Calculated properties

revPBE run on In3 O6 Sc1 (R3) (remark: doubtful: it includes the strain energy of another functional's geometry) finished: formation energy = -1.9 eV atom⁻¹
MACE-MPA-0 (machine-learned potential) run on Ag1 La1 O1 S1 (P3m1) (remark: doubtful) finished: formation energy = -1.8 eV atom⁻¹
DFT (PBE) run on Cs1 F2 K1 (P4/mmm) finished: formation energy = -2.6 eV atom⁻¹
PBE+U run on LaMnTeO6 (Cc) finished: formation energy = -2.4 eV atom⁻¹
r2SCAN meta-GGA run on N5 Nb4 Ta1 (Amm2) finished: formation energy = -1.4 eV atom⁻¹
DFT (PBE) run on La2NiCuSb4 (P-4m2) (remark: doubtful: it includes the strain energy of another functional's geometry) finished: formation energy = -0.7 eV atom⁻¹
DFT (PBEsol) run on As1 Ga1 In1 Sb1 (R3m) (remark: doubtful: it includes the strain energy of another functional's geometry) finished: formation energy = -0.1 eV atom⁻¹
SevenNet-l3i5 (machine-learned potential) run on Ru5Ni3 (Im-3m) finished: formation energy = 0.2 eV atom⁻¹